{"compound": "a-HfO2 (6.7 OH/nm²)", "system": "reaction [C8H17O3P]H* + HfCp(NMe2)3 → [C8H17O3P]Hf(C5H5)(NMe2)2* + HNMe2 (HfCp(NMe2)3 = (cyclopentadienyl)tris(dimethylamido)hafnium) at a full inhibitor layer of octylphosphonic acid (bound by OctPO3H2 + OH* → PC8H17O3* + H* + H2O; 5.0 per nm²), 1.19 nm² surface unit cell, gas-phase pressure of 10 Pa", "method": "transition-state theory on r²SCAN+rVV10", "remark": "not checked against measurements; from a constrained structure, not a true saddle; one patch of a glass that a learned potential made; the reference layer relaxed to a lower form; with estimated vibrations", "Arrhenius activation energy Ea with the adsorbed state as initial state, T = 250 °C [eV]": 7.48, "base-10 logarithm of the Arrhenius A factor for reaction from the adsorbed precursor state in s⁻¹ at 250 °C": 8.1, "log10 k_fwd (k_fwd in s⁻¹, adsorbed reactant) at 250 °C": -64.0, "log10 of the reaction probability at 250 °C": -78.1}
{"compound": "methylated amorphous SiO2 (a model of SiOCH), with 2.8 Si-CH3 and 1.4 OH per nm², carrying the product of O-H* + CoCp2 → O-Co(C5H5)* + CpH", "system": "reaction Co(C5H5)* + H2 → CoH(C5H5)* + H* (with that H on an atom that held the fragment), 1.45 nm² cell, gas at 10 Pa", "method": "transition-state theory on HSE06-D3(BJ)//r²SCAN+rVV10", "remark": "not checked against measurements; a spin crossing wasn't calculated; one patch of a glass that a learned potential made; the precursor's own reaction is doubtful; the slab may have a lower form; with estimated vibrations", "log10 k_fwd (k_fwd in s⁻¹, adsorbed reactant) at 250 °C": 6.7}
{"compound": "pristine Cu(111)", "system": "reaction C4H9S* + H2O → Et2S + OH* at a full inhibitor layer of diethyl sulfide (bound by Et2S → C4H9S* + ½ H2; 2.7 per nm²), A = 1.48 nm² per cell", "method": "RPBE//r²SCAN+rVV10", "remark": "r2SCAN+rVV10 missed its lab check on layers' densities and losses", "activation barrier relative to the adsorbed state [eV]": 0.73, "energy of the transition state with respect to the separated reactants [eV]": 0.75, "reaction energy from the separated reactants to the adsorbed products [eV]": -0.41, "reaction energy from the separated reactants to the separated products [eV]": -1.09, "byproduct desorption energy, E_des [eV]": -0.67}
{"compound": "pristine W(110)", "system": "SiH3(NSi2H6) adsorbed on a full inhibitor layer of aniline (bound by aniline → C6H6N* + ½ H2; 2.7 per nm²), less one molecule per cell,, 1.48 nm² surface unit cell, gas-phase pressure of 10 Pa", "method": "transition-state theory on optB88-vdW//r²SCAN+rVV10", "remark": "not checked against measurements; with estimated vibrations", "log10 of the equilibrium fractional coverage by the intact molecule at 250 °C, ignoring reactions": 0.0}
{"compound": "non-crystalline Al2O3 (OH coverage 7.2 nm⁻²) carrying the Ru(chd)(CO)2* fragment of Ru(chd)(CO)3 → Ru(chd)(CO)2* + CO", "system": "reaction Ru(chd)(CO)2* + H2 → RuH(CO)2(chd·H)* (and then RuC8H10O2 leaves to the gas), A = 1.11 nm² per cell", "method": "optB88-vdW//r²SCAN+rVV10", "remark": "not checked against measurements; one patch of a glass that a learned potential made; the path runs on past a lower product; the slab has a lower form", "reaction energy from the separated reactants to the adsorbed products [eV]": 0.57, "reaction energy from the separated reactants to the separated products [eV]": 1.68, "byproduct desorption energy, E_des [eV]": 1.12}
{"compound": "O-covered TiN(111) (1 ML O in the sites the next N layer would occupy), 1/3 of the O carrying H", "system": "reaction O-H* + Hf(NMe2)4 → O-Hf(NMe2)3* + HNMe2 (Hf(NMe2)4 = tetrakis(dimethylamido)hafnium) at a full inhibitor layer of 3-hexyne (bound by hexyne + H* → C6H11*; 3.1 per nm²), less one molecule per cell,, A = 1.62 nm² per cell", "method": "optB88-vdW//r²SCAN+rVV10", "remark": "not checked against measurements; other bonds change too", "reaction energy from the separated reactants to the adsorbed products [eV]": 0.08, "reaction energy from the separated reactants to the separated products [eV]": -1.27}
{"compound": "a-InGaZnO4 (6.9 OH/nm²)", "system": "reaction HfCp(NMe2)3 → Hf(C5H5)(NMe2)2* + NMe2* (with further changes of bonds; HfCp(NMe2)3 = (cyclopentadienyl)tris(dimethylamido)hafnium), 1.16 nm² surface unit cell, gas-phase pressure of 10 Pa", "method": "transition-state theory on rev-vdW-DF2//r²SCAN+rVV10", "remark": "this method missed its lab check on sticking probabilities; a lower path may exist; crowded by its periodic images; one patch of a glass that a learned potential made; the slab has a lower form; with estimated vibrations", "log10 k_fwd (k_fwd in s⁻¹, adsorbed reactant) at 250 °C": 3.8}
{"compound": "bare Ru(0001)", "system": "bis(ethylcyclopentadienyl)ruthenium adsorbed on a full inhibitor layer of 1,3-diisopropylimidazol-2-ylidene (bound by IiPr → C9H15N2* + ½ H2; 1.9 per nm²), less one molecule per cell,, 1.57 nm² cell", "method": "transition-state theory on optB88-vdW//r²SCAN+rVV10", "remark": "not checked against measurements; with estimated vibrations", "Arrhenius E_des for intact molecular desorption at 250 °C [eV]": 1.06, "log10 of the rate constant for non-dissociative desorption in s⁻¹ at 150 °C": 5.9, "log10 of the rate constant for non-dissociative desorption in s⁻¹ at 250 °C": 8.3, "log10 of the rate constant for non-dissociative desorption in s⁻¹ at 350 °C": 9.9}
{"compound": "Mo(110) with a (2×1) overlayer of 0.5 ML O in threefold hollow sites", "system": "reaction RuCp2 → C10H9Ru* + H* (by C-H scission, with the H going to the surface's O; RuCp2 = bis(cyclopentadienyl)ruthenium), A = 1.12 nm² per cell", "method": "r²SCAN+rVV10", "remark": "not checked against measurements", "reaction energy from the separated reactants to the adsorbed products [eV]": -0.62}
{"compound": "amorphous MoO3 with 4.1 OH per nm² (a model of molybdenum's native oxide), carrying the product of O-H* + Ru(EtCp)2 → O-Ru(EtCp)* + EtCpH", "system": "reaction Ru(EtCp)* + H2 → RuH* + EtCpH, A = 1.46 nm² per cell", "method": "HSE06-D3(BJ)//r²SCAN+rVV10", "remark": "not checked against measurements; from a constrained structure, not a true saddle; one patch of a glass that a learned potential made", "energy of the transition state with respect to the separated reactants [eV]": 0.04}
{"compound": "a-Si3N4 with 4.3 NH2/nm² and 4.3 NH/nm²", "system": "reaction N-H* + Hf(NMe2)4 → N-Hf(NMe2)3* + HNMe2 (Hf(NMe2)4 = tetrakis(dimethylamido)hafnium) at a full inhibitor layer of octylphosphonic acid (bound by OctPO3H2 + NH2* → PC8H18O3* + NH3; 4.3 per nm²), A = 1.16 nm² per cell", "method": "ωB97M-V//r²SCAN+rVV10", "remark": "not checked against measurements; from a constrained structure, not a true saddle; its edge-sharing tetrahedra may be unusually reactive; one patch of a glass that a learned potential made; other bonds change too; the slab has a lower form", "energy of the transition state with respect to the separated reactants [eV]": 11.53, "activation barrier relative to the adsorbed state [eV]": 12.25, "ΔETS = ETS(with inhibitor) − ETS(without inhibitor), best site on each surface [eV]": 12.52}
{"compound": "a-Ta2O5 (4.7 OH/nm²)", "system": "H2O adsorbed on a full inhibitor layer of ethanol (bound by EtOH + OH* → C2H5O* + H2O; 4.7 per nm²), A = 1.27 nm² per cell", "method": "optB88-vdW//r²SCAN+rVV10", "remark": "r2SCAN+rVV10 missed its lab check on layers' densities and losses; one patch of a glass that a learned potential made; the slab has a lower form", "molecular adsorption energy, E(surface + molecule) − E(surface) − E(molecule) [eV]": -0.67}